First-principles data

reaction C2H5* → C2H4* + H* on Al-terminated θ-CuAl2(001) precovered with 4.1 C2H5 per nm², 1.46 nm² of surface per periodic cell by optB88-vdW//rev-vdW-DF2 (remark: not checked against measurements; the surface itself rearranges) -> reaction energy (each species adsorbed separately) 0.17 eV